At the HSE06 (relaxed in HSE06) + transition-state theory with r2SCAN prefactors level, amorphous indium gallium oxide (In:Ga = 1:5 in atomic ratio) with interstitial hydrogen (number of atoms: 180, sample index: 2) (remark: a learned potential made the glass; the activation energy is too high, to judge by measurements) shows a log10 of the frequency factor D0 for diffusion in cm²/s, charge +1, 100–400 °C of -1.6.
According to r2SCAN+rVV10, the reaction O-InMe2* + H2Se → O-InMe(SeH)* + CH4 (co-reactant's ligand exchange; following O-H* + InMe3 → O-InMe2* + CH4; the grafted In is bonded to one O and one OH of the surface) on α-cristobalite SiO₂(101) at a hydroxyl coverage of 4.9 nm⁻² (one OH per silanol Si) (lateral cell size 1.63 nm²) has a saddle-point distance R(In···Se) of the bond formed in the reaction of 2.73 Å, a saddle-point distance R(H···O) of the bond formed in the reaction of 1.05 Å, a saddle-point distance R(H···C) of the bond formed in the reaction of 1.57 Å, a TS bond length of the scissile Se-H bond of 2.07 Å, a TS bond length of the scissile O-H bond of 1.11 Å and a TS bond length of the scissile In-C bond of 2.30 Å.
According to RPBE, diffusion of the pair of substitutional C and a vacancy on Si sites in bulk C54 TiSi2 (remark: the same calculation in r2SCAN missed its lab check) has an energy barrier for migration of 1.11 eV.
According to PBEsol on HSE06 geometries, the Al_Hf-Sc_Hf complex in baddeleyite-type hafnium oxide (charge -1, spin 1/2, about C1 symmetry, nucleus: Sc with 7 O at 2.04 to 2.76 Å, part of the defect, 2.76 Å from the atom with the most spin) (remark: transition-metal guests' couplings missed their lab check; this charge is never the stable one) has a Fermi contact hyperfine coupling of ⁴⁵Sc of 3.42 MHz and an axial ⁴⁵Sc HFC parameter b (A∥ = A_iso + 2b) of 2.18 MHz.